Calculated properties

Crystal; Space group; Case; Method; Remark; Result
rutile GeO₂ (P42/mnm) with Sb at 4.17% of the Ge positions and a dopant density of 1.5 × 10²¹ /cm³; -; neutral dopants on a regular lattice, r2SCAN cell of the dopant-free crystal, SOC off; TASK on r²SCAN geometries; not checked against measurements; "shift of the valence band edge on doping (aligned at the host's cores) -0.070 eV; spectral weight kept by the valence band edge 99 %; share of the valence band edge on Sb 0.0 %; shift of the conduction band edge on doping (aligned at the host's cores) -0.160 eV; spectral weight kept by the conduction band edge 98 %; share of the conduction band edge on Sb 6.7 %"
rutile germanium oxide; -; substitutional gallium on the germanium site; DD-RSH-CAM; -; displacement of the Ga atom from the lattice site (charge +1) 0.22 Å
amorphous gallium zinc oxide with an atomic Ga:Zn ratio of 1:5; -; "Zn atom (bonded to 4 O; 3.46 Å from the defect) at an O vacancy (charge 0; the missing O was bonded to 4 Zn; nearest metals Zn at 1.3 Å, Zn at 1.7 Å, Zn at 1.8 Å, Zn at 2.9 Å and Zn at 3.5 Å)"; r²SCAN; "not checked against measurements; a learned potential made the glass; with the core hole its sign may differ"; "initial-state Zn 1s binding-energy shift (relative to its element's mean in the defect-free film) -0.50 eV; initial-state Zn 1s binding-energy shift (relative to the same atom without the defect) -0.14 eV"
monoclinic ZrO2; P21/c; Mn on Zr's site, charge 0, spin 3/2, about C1 symmetry, nucleus: Mn with 6 O at 1.84 to 2.16 Å, part of the defect and with the most spin; HSE; "transition-metal guests' couplings missed their lab check; the orbital term is left out, and may be large"; "principal ⁵⁵Mn hyperfine value (smallest in size) -115 MHz; principal ⁵⁵Mn hyperfine value (middle in size) -128 MHz; principal ⁵⁵Mn hyperfine value (largest in size) -131 MHz; core-polarization part of the isotropic ⁵⁵Mn hyperfine coupling -266 MHz"